{"compound": "saturated AlN(10-10) with one Al–NH2 bond per topmost Al and one N–H bond per topmost N", "system": "band of the antisymmetric C-H stretch of CH3 bonded to N (the lower in wavenumber of 2 such; one mode per cell) at the reacting site after the step N-H* + Hf(NEtMe)4 → N-Hf(NEtMe)3* + HNEtMe, cell area 0.9 nm²", "method": "r2SCAN+rVV10", "remark": "noisy force constants; the product may have lower forms", "Cartesian force constant between the bond's two atoms (along the bond) [eV/Å²]": 26.7}